Computed values

| Crystal | Space group | Case | Theory | Result |
|---|---|---|---|---|
| MoAg2 | R-3m | - | HSE | DOS near E_F (about ±0.2 eV) 0.550 states/eV per atom; avg. Fermi velocity v_F 7.558 10⁵ m/s |
| Ti3Pd3GeSi2 | P-62m | - | optB86b-vdW | DOS near E_F (about ±0.2 eV) 0.570 states/eV per atom |
| Nb3S3SeTe2 | Cm | - | GGA-PBEsol | DOS near E_F (about ±0.2 eV) 0.842 states/eV per atom |
| Ti3Pt2Al | P4/mmm | - | r2SCAN+SOC | DOS near E_F (about ±0.2 eV) 1.014 states/eV per atom |
| LaRh2AsP | I4mm | - | WC | DOS near E_F (about ±0.2 eV) 0.789 states/eV per atom |
| rock-salt ZrC | Fm-3m | - | r²SCAN | DOS near E_F (about ±0.2 eV) 0.132 states/eV per atom; free-carrier plasma energy averaged over all directions 3.220 eV; orientationally averaged ρλ figure of merit 32.36 10⁻¹⁶ Ω m² |
| Ga2AlAsSb2 | I-4m2 | -1% uniaxial strain along [110] | GGA-PBEsol | DOS near E_F (about ±0.2 eV) 0.366 states/eV per atom; E_strain 0.767 meV/atom; uniaxial stress σ (positive in tension) -1.126 GPa |
| Nb5Cr | Cmmm | -2.4% biaxial strain in the (010) plane | r²SCAN | DOS near E_F (about ±0.2 eV) 1.253 states/eV per atom; E_strain 7.803 meV/atom; average in-plane stress (tensile positive) -2.702 GPa |